formula & case & theory & remark & result \\
\hline
LiNbO3-type TaLiO$_3$ & interstitial Ag atom (Ag$_{i}$) & r2SCAN with HSE06 band edges & a lower state may be missing; the carriers may be the host's own; a charge may not be stable; a further charge may be stable; the guest may have taken a host atom's site & highest stable charge 5 e \\
Pd(001)/w-Al$_{0.67}$Sc$_{0.33}$N(0001)/Pd(001) capacitor in short circuit & 8 cation planes thick, ordered alloy with zigzag chains of the rarer cation, fcc Pd strained to fit the film, abrupt single-domain model & PBEsol on r2SCAN+rVV10 geometries & the same calculation in r2SCAN+rVV10 missed its lab check; the electrode is strained by up to 6.7%; an electrode reconstructed; includes any change in the interface's bonding & change in the electron barrier on polarization switching (pointing away from the electrode minus toward it) 0.50 eV \\